Computed values

Within LAK, Co5PtAl6 (Cmmm) is found to have a net magnetization of 0.22 μB per atom.
SnIn2Se4 (R3m, #160) (R3m order with 30% unlike pairs) was studied in r2SCAN+rVV10, where its theoretical density equals 6.076 g/cm³, its mean NN distance equals 2.757 Å, its a-axis lattice constant equals 4.016 Å and its lattice parameter c equals 77.97 Å.
C10H8Br2Cl2N2Pd (P-1, #2) (at 2 GPa) was studied in rVV10, where its theoretical minimum vertical band gap equals 2.084 eV.
Within evGW0@r2SCAN, Cu2ZnSiTe2Se2 (Fmm2, #42) (at 8 GPa) is found to have a theoretical minimum vertical band gap of 1.102 eV.
C18H16S2 (P21/c) was studied in optB88-vdW, where its theoretical minimum vertical band gap equals 2.690 eV.
Within r2SCAN-L, AgTlSiSe4 (I-4, #82) is found to have a theoretical Eg of 0.66 eV.
Nb4W5 (I4/mmm, #139) (+3.6% uniaxial strain along [110], other dimensions held) was studied in PBEsol, where its D(E) averaged from about 0.2 eV below to about 0.2 eV above EF equals 0.593 states/eV per atom, its E_strained − E_unstrained equals 22.70 meV per atom and its applied uniaxial stress (σ > 0 for tension) equals 11.76 GPa.
Within PBEsol, Li5PS4Cl2 (Amm2, #38) is found to have a theoretical density of 2.030 g/cm³, a mean NN distance of 2.218 Å, an a-axis lattice constant of 7.132 Å, a length of lattice vector b of 10.27 Å and a lattice parameter c of 5.916 Å.